First-principles data

formula  space group  case  functional  remark  result  measured
Ga₂Pd₅Sr  Immm, no. 71  neutral point defect v_Ga, Ga-rich  r²SCAN  -  ΔE_f 2.23 eV  -
AgAuSe₃Te  P2₁/m, no. 11  point defect v_Au  r2SCAN+rVV10 with HSE06 band edges  further charges may be stable  E(+/-) - E_VBM 0.15 eV; E_CBM - E(+/-) 0.07 eV  -
Ag₂CaF₆  P-1, no. 2  (011)-oriented surface, terminated by F over 2 F  r2SCAN+rVV10  -  site-projected magnetic moment of the outermost Ag atoms 0.56 μ_B  -
Sr3Nb2O7  I4/mmm  (001) surface, ending in O over Sr  r²SCAN  -  specific surface energy 0.87 J/m2  -
B₂BaH₁₁N  Pnma, no. 62  (001)-oriented surface, terminated by H over 2 H, from the bulk band edges  r²SCAN  -  ionization potential (IP) 7.40 eV  -
Mg2V2O7  P-1  Mo on V's site, site 2i at 0.46 0.15 0.36  r2SCAN with HSE06 band edges  further charges may be stable  unpaired electron count at charge +1 0.00; unpaired electron count at charge 0 1  -
GaAl7O12  R-3  (0001) surface, ending in GaAl3 over 12 O, from the bulk band edges  r²SCAN  -  conduction band minimum below the vacuum level 0.42 eV  -
AlP₃Sr₃  Cmce, no. 64  point defect C_P, site 8f at 0 0.21 0.4  r2SCAN+rVV10 with HSE06 band edges  -  zero-phonon line energy E_ZPL for capture of an electron by the defect with charge 0 1.06 eV; Franck-Condon shift d_FC for capture of an electron by a center of charge 0 0.41 eV; avg. phonon energy (e⁻ capture at q = 0) 38 meV; Huang–Rhys factor (lower bound) for electron capture in the 0 charge state 10.9; classical barrier for nonradiative electron capture in the 0 charge state 0.26 eV; PL band maximum ħω_max for radiative capture of a CBM electron in charge state 0 0.65 eV  -
GeIn₂S₄  Pnma, no. 62  (100)-oriented surface, terminated by S over Ge  r²SCAN  -  mean of the two principal surface stresses (tension positive) 0.8 N/m  -
AgCsO  I4/mmm, no. 139  point defect F_O, in the growth that favours it most  r2SCAN+rVV10 with HSE06 band edges  -  defect formation energy ΔH_D,q (q = +1, E_F = E_V) 0.83 eV; defect formation energy ΔH_D,q (q = 0, E_F = E_V) 2.65 eV; defect formation energy ΔH_D,q (q = -1, E_F = E_V) 4.63 eV  -
Cr₂NiSe₄  C2/m, no. 12  (20-1)-oriented surface, terminated by Se over Cr, from the bulk band edges  HSE06  -  ionization potential (IP) 5.65 eV  -
FeVO₄·H₂O  P-1, no. 2  (1-10)-oriented surface, terminated by H (out of H2O) over OH (out of H2O) and O, from the bulk band edges  HSE06  -  conduction band minimum below the vacuum level 4.58 eV  -
Sr11Mg2Si10  C2/m  (001) surface, ending in half a plane of Sr over Si  r²SCAN  -  work function Φ 2.91 eV  -
defect chalcopyrite In₂Te₄Zn  -  Teᵢ migration, path: the easiest that leads in all three directions  r2SCAN+rVV10 on a learned potential's paths  -  energy barrier for 3D migration 0.67 eV  -
GeSe₂Sn  Pmc2₁, no. 26  (010)-oriented surface, terminated by Sn over 2 Se, from the bulk band edges  r2SCAN+rVV10  -  ionization potential (IP) 4.59 eV  -
MoTe₂  P-6m2, no. 187  point defect Te_Mo, site 2h at 1/3 2/3 0.32  HSE06  -  E(+/0) - E_VBM 0.46 eV; E_CBM - E(+/0) 0.82 eV; E(0/-) - E_VBM 0.57 eV; E_CBM - E(0/-) 0.71 eV  -
hexagonal Ga2S3  P61  Ga on S's site, site 6a at 0.0 0.35 0.87  r2SCAN with HSE06 band edges  further charges may be stable  zero-phonon line energy E_ZPL for capture of an electron by the defect with charge 0 1.63 eV; Franck-Condon shift d_FC for capture of an electron by a center of charge 0 0.61 eV; avg. phonon energy (e⁻ capture at q = 0) 28 meV; Huang–Rhys factor (lower bound) for electron capture in the 0 charge state 21.5; classical barrier for nonradiative electron capture in the 0 charge state 0.42 eV; PL band maximum ħω_max for radiative capture of a CBM electron in charge state 0 1.02 eV  -
AlPd₂Sr₂  Fdd2, no. 43  (111)-oriented surface, terminated by half a layer of SrPd over Sr  r²SCAN  -  work function Φ 2.46 eV  -
InP  -  Beᵢ migration, 2+ charge state  RPA+ on HSE06's orbitals  -  migration energy for three-dimensional diffusion 1.03 eV  -
Se₄Te₂W₃  P-6m2, no. 187  point defect Hᵢ, in the growth that favours it most  r2SCAN+rVV10 with HSE06 band edges  -  defect formation energy ΔH_D,q (q = +1, E_F = E_V) 0.28 eV; defect formation energy ΔH_D,q (q = 0, E_F = E_V) 1.32 eV  -
SrZr4(PO4)6  R-3  Al on Zr's site, site 6c at 0 0 0.15  r2SCAN with HSE06 band edges  further charges may be stable  unpaired electron count at charge 0 1; unpaired electron count at charge -1 0.00  -
Ti2S3  R-3  (10-10) surface, ending in Ti2S3 over Ti2S3  r²SCAN  -  mean of the two principal surface stresses (tension positive) -0.6 N/m  -
orthorhombic Ba₂O₄Si  -  neutral point defect v_Si, Si-rich  r²SCAN  -  ΔE_f 12.41 eV  -
cristobalite O₂Si  P4₁2₁2, no. 92  -  r²SCAN  -  formation energy from the elements -3.02 eV atom⁻¹  formation enthalpy -216.9 kcal/mol (α-cristobalite, 298 K)